Calculations on the (100) surface plane of TiMo₈ [No. 139] (thickness t = 9.4 Å) with vdW-DF3-opt1 (remark: doubtful: it includes the strain energy of another functional's geometry) yield a surface energy of 3.7 J/m^2.